Computed values

[r2SCAN meta-GGA] orthorhombic Zn₃Mg₅Ba₂ in #72: intraband plasma frequency = 2.89 eV, √⟨v_F²⟩ = 3.95 ×10⁵ m/s, ρλ = 25.8 ×10⁻¹⁶ Ω m², smallest principal plasma frequency = 2.65 eV, maximum Drude plasma frequency = 3.24 eV, product of bulk resistivity and mean free path (ρ0λ) along the optimal axis = 21.0 ×10⁻¹⁶ Ω m²
[r2SCAN meta-GGA] orthorhombic Ga₄Rh₂ScY in #38: intraband plasma frequency = 4.69 eV, √⟨v_F²⟩ = 4.95 ×10⁵ m/s, ρλ = 11.9 ×10⁻¹⁶ Ω m², smallest principal plasma frequency = 4.26 eV, maximum Drude plasma frequency = 5.26 eV, product of bulk resistivity and mean free path (ρ0λ) along the optimal axis = 9.89 ×10⁻¹⁶ Ω m²
[r2SCAN meta-GGA] hexagonal Rh₉Ti₃Y₃Si₂ in #189: intraband plasma frequency = 2.78 eV, √⟨v_F²⟩ = 4.05 ×10⁵ m/s, ρλ = 27.2 ×10⁻¹⁶ Ω m², smallest principal plasma frequency = 1.29 eV, maximum Drude plasma frequency = 4.46 eV, product of bulk resistivity and mean free path (ρ0λ) along the optimal axis = 11.1 ×10⁻¹⁶ Ω m²
[r2SCAN meta-GGA] Y6Si2Se3S in C2/m: intraband plasma frequency = 3.84 eV, √⟨v_F²⟩ = 6.91 ×10⁵ m/s, ρλ = 23.7 ×10⁻¹⁶ Ω m², smallest principal plasma frequency = 3.54 eV, maximum Drude plasma frequency = 4.05 eV, product of bulk resistivity and mean free path (ρ0λ) along the optimal axis = 21.4 ×10⁻¹⁶ Ω m²
[r2SCAN meta-GGA] monoclinic TiHfCa₂As₄ in #10: intraband plasma frequency = 2.07 eV, √⟨v_F²⟩ = 4.78 ×10⁵ m/s, ρλ = 57.1 ×10⁻¹⁶ Ω m², smallest principal plasma frequency = 1.78 eV, maximum Drude plasma frequency = 2.31 eV, product of bulk resistivity and mean free path (ρ0λ) along the optimal axis = 46.7 ×10⁻¹⁶ Ω m²
[r2SCAN meta-GGA] monoclinic Ni₇Ge₃ in #12: intraband plasma frequency = 3.81 eV, √⟨v_F²⟩ = 3.64 ×10⁵ m/s, ρλ = 13.4 ×10⁻¹⁶ Ω m², smallest principal plasma frequency = 2.96 eV, maximum Drude plasma frequency = 4.68 eV, product of bulk resistivity and mean free path (ρ0λ) along the optimal axis = 9.95 ×10⁻¹⁶ Ω m²
[r2SCAN meta-GGA] TaMoGaC in P-3m1: intraband plasma frequency = 4.51 eV, √⟨v_F²⟩ = 4.95 ×10⁵ m/s, ρλ = 12.8 ×10⁻¹⁶ Ω m², smallest principal plasma frequency = 1.77 eV, maximum Drude plasma frequency = 5.37 eV, product of bulk resistivity and mean free path (ρ0λ) along the optimal axis = 9.14 ×10⁻¹⁶ Ω m²
[r2SCAN meta-GGA] BaYSi4 in Pbam: intraband plasma frequency = 2.34 eV, √⟨v_F²⟩ = 3.38 ×10⁵ m/s, ρλ = 34.2 ×10⁻¹⁶ Ω m², smallest principal plasma frequency = 2.08 eV, maximum Drude plasma frequency = 2.49 eV, product of bulk resistivity and mean free path (ρ0λ) along the optimal axis = 30.8 ×10⁻¹⁶ Ω m²
[r2SCAN meta-GGA] Y3Pt2Ag in Cmmm: intraband plasma frequency = 5.34 eV, √⟨v_F²⟩ = 6.24 ×10⁵ m/s, ρλ = 11.4 ×10⁻¹⁶ Ω m², smallest principal plasma frequency = 4.79 eV, maximum Drude plasma frequency = 5.65 eV, product of bulk resistivity and mean free path (ρ0λ) along the optimal axis = 10.1 ×10⁻¹⁶ Ω m²
[r2SCAN meta-GGA] cubic Sn₂La₆C in #225: intraband plasma frequency = 2.45 eV, √⟨v_F²⟩ = 3.22 ×10⁵ m/s, ρλ = 28.7 ×10⁻¹⁶ Ω m²
[r2SCAN meta-GGA] cubic Al₇Mg in #225: intraband plasma frequency = 9.85 eV, √⟨v_F²⟩ = 13.8 ×10⁵ m/s, ρλ = 7.31 ×10⁻¹⁶ Ω m²
[r2SCAN meta-GGA] Sc4Ni3Cu in P4/mmm: intraband plasma frequency = 5.35 eV, √⟨v_F²⟩ = 5.35 ×10⁵ m/s, ρλ = 9.51 ×10⁻¹⁶ Ω m², smallest principal plasma frequency = 3.77 eV, maximum Drude plasma frequency = 5.98 eV, product of bulk resistivity and mean free path (ρ0λ) along the optimal axis = 7.80 ×10⁻¹⁶ Ω m²